Q: What does DFT-PBEsol give for InScGeSiO₇ [P1, #1]?
A: The static εr is 11.2.

Task: estimate the DFT-PBEsol result for CuY₂NaS₄ [Cmcm, #63] (remark: doubtful).
Answer: static εr 20.0

Q: What does DFT-PBEsol give for Zn2PI [P3m1] (remark: doubtful)?
A: The static εr is 11.5.

Q: What does DFT-PBEsol give for GeSi₂N₄ [I4̄2d, #122]?
A: The static εr is 10.2.

Q: What does DFT-PBE give for GaIn₂ScO₆ [P6̄m2, #187]?
A: The static εr is 15.3.

Q: What does DFT (LDA) give for BaI₂ [Pnma, #62]?
A: The static εr is 10.7.

Q: What does DFT-PBE give for Ag2AlGaTe4 [I-4] (remark: doubtful)?
A: The static εr is 12.9.

Task: estimate the DFT-r2SCAN result for TiZrSr₂O₆ [I4/m, #87].
Answer: static εr 73.5

Q: What does DFT (LDA) give for AlBP₂ [P4̄m2, #115] (remark: doubtful)?
A: The static εr is 11.3.

Q: What does DFT-PBEsol give for Li₇NaO₄ [P4̄3m, #215]?
A: The static εr is 8.8.

Q: What does DFT-PBEsol give for KCsS₃ [Cmc2₁, #36]?
A: The static εr is 7.7.

Q: What does DFT (LDA) give for Ba₄I₇Cl [Pm, #6]?
A: The static εr is 10.3.

Task: estimate the PBE+D3(BJ) result for TiHfN₂Cl₂ [Pmm2, #25] (remark: doubtful).
Answer: static εr 56.6

Q: What does DFT-PBEsol give for Mg2SiGeO6 [Cm]?
A: The static εr is 8.2.

Task: estimate the DFT-PBEsol result for Na2GeTeO6 [R3].
Answer: static εr 8.1

Q: What does DFT-PBEsol give for tetragonal TiPbO₃?
A: The static εr is 78.0.
Experimentally, it has a static permittivity of 200 (ceramic, approximate).

Q: What does DFT-PBEsol give for SnZn₂Mg₂SiO₈ [Imm2, #44]?
A: The static εr is 13.0.

Q: What does DFT-PBEsol give for InSc₂YN₄ [C2/m, #12] (remark: doubtful)?
A: The static εr is 49.1.

Task: estimate the r²SCAN+D3(BJ)-ATM result for Mg3ZnSnSiO8 [R3m].
Answer: static εr 10.4

Q: What does DFT-PBEsol give for Ga₄P₂SbAs [I4̄, #82] (remark: doubtful)?
A: The static εr is 15.4.

Q: What does DFT-PBEsol give for spinel CdGa2O4 [Fd-3m]?
A: The static εr is 11.6.

Task: estimate the DFT-PBE result for RbO₃Cl [R3m, #160].
Answer: static εr 5.6

Q: What does DFT-PBEsol give for La2GaAlO6 [I4/m]?
A: The static εr is 29.1.

Task: estimate the DFT-PBEsol result for Zr₂TiHfO₈ [C222, #21].
Answer: static εr 21.6